- Pt3Ti2 in C2/m, No. 12: DFT-r2SCAN Pt-site bond length averaged over the 12 nearest neighbours 2.798 Å
- Au2Pt in C2/m, No. 12: DFT-r2SCAN Pt-site bond length averaged over the 12 nearest neighbours 2.865 Å
- MoPt in P21/m: DFT-r2SCAN Pt-site bond length averaged over the 12 nearest neighbours 2.787 Å